Calculations on Al4MgO8Zn (space group F-43m) with RPBE (remark: doubtful) yield a directionally averaged hole effective mass (harmonic mean) of 1.081 m_0. With BLYP, we obtain for BaSrHf2O6 (space group I-42m) (remark: doubtful) a directionally averaged hole effective mass (harmonic mean) of 2.293 m_0. Calculations on W2Se3Te (space group C2/m) with DFT (LDA) yield a directionally averaged hole effective mass (harmonic mean) of 1.024 m_0. With vdW-DF-cx, we obtain for GeSb2SeTe3 (space group R3m) a directionally averaged hole effective mass (harmonic mean) of 0.264 m_0. With DFT-PBE, we obtain for Cl2I4K2Re (space group I4/mmm) (remark: doubtful) a directionally averaged hole effective mass (harmonic mean) of 1.724 m_0 and a max. atomic spin moment ms of 2.190 μ_B. With LDA+SOC, we obtain for GaInTe5 (space group I-4) a directionally averaged hole effective mass (harmonic mean) of 0.308 m_0. With DFT-PBEsol, we obtain for a two-dimensional crystal of epsilon-molybdenum trioxide (1 layer thick) a directionally averaged hole effective mass (harmonic mean) of 1.189 m_0. Calculations on a two-dimensional crystal of MoS3SeW (space group Pm) (number of layers: 2) with DFT (LDA) yield a directionally averaged hole effective mass (harmonic mean) of 1.069 m_0. With DFT-PBE, we obtain for As2BrClHf4O4 (space group P1) a directionally averaged hole effective mass (harmonic mean) of 0.627 m_0 and an enthalpy of mixing ΔH_mix from the P21 end members Hf2AsO2Cl and Hf2AsO2Br of 1.063 meV/atom. Calculations on GaAlAsSb (space group R3m) with DFT-PBE (remark: doubtful: the gap is so narrow that the bands may be inverted) yield a directionally averaged hole effective mass (harmonic mean) of 0.080 m_0. With DFT-PBE, we obtain for Mg2N4SiSn (space group I-4) a directionally averaged hole effective mass (harmonic mean) of 1.092 m_0. Calculations on Ge3HfN8Si2 (space group C2) with LAK (remark: doubtful) yield a directionally averaged hole effective mass (harmonic mean) of 1.605 m_0.